orthorhombic Mg<sub>2</sub>Pb<sub>3</sub>S<sub>4</sub>Se (Imm2, No. 44) by DFT (PBEsol) → longest distance from S to its first shell of neighbours 2.903 Å